PBEsol ΔSCF on r²SCAN+rVV10 geometries predicts that an I atom (in HfI4; bonded to Hf; one of 3 alike) of reacted HfI4 (inserted into a surface Si-O bond) on dried amorphous SiO₂ substrate with exposed, strained silicon sites and 1.4 × 10¹⁴ free OH groups per cm² (surface coverage 0.69 nm⁻²) (remark: not checked against measurements; one small patch, and a learned potential made the glass; the surface is metastable, as it has a lower form; other products may be lower) has a chemical shift ΔEb of the iodine 3d5/2 binding energy relative to iodine bonded to hafnium in HfI₄ vapour of -0.98 eV.
RPBE ΔSCF on r²SCAN+rVV10 geometries predicts that an I atom (bonded to 3 Ru of the surface; one of 3 alike) of reacted TiI4 (split into ITi (on O and Ru) and 3 × I (on Ru)) on Ru(0001), with a quarter layer of O in hcp hollows (2×2) (coverage 0.99 per nm²) (remark: not checked against measurements; other products may be lower) has a core-level I 3d5/2 binding-energy shift (relative to I bonded to Ti in gaseous titanium tetraiodide, after adding the adsorbate-free surface's work function) of -1.30 eV.
PBEsol ΔSCF on r²SCAN+rVV10 geometries gives an I atom (bonded to Si of the surface) of reacted HfI4 (split into ClHfI3 (with Cl from the slab, with no bond to the surface) and I (on Si)) on Si(100)-(2×1) with two Cl atoms per dimer, one at each end (surface coverage 0.85 nm⁻²) (remark: not checked against measurements; other products may be lower) a chemical shift ΔEb of the iodine 3d5/2 binding energy relative to iodine bonded to hafnium in HfI₄ vapour of -1.36 eV.